First-principles data

compound, space group, theory, remark, magnetic moment [μB per atom]
MnNiS2, "R3m, #160", LDA, not the ground state, 0.48